First-principles data

[r2SCAN] MgSc2Ru4Al (P4/mmm), neutral Mg vacancy, 32-atom cell: electronic density of states near the Fermi level (within about 0.4 eV) = 0.991 states/eV per atom
[r2SCAN] YTi3Pd12 (No. 123), neutral vacancy on the Pd sublattice (V_Pd) (site 5 of 5), 32-atom cell: electronic density of states near the Fermi level (within about 0.4 eV) = 0.260 states/eV per atom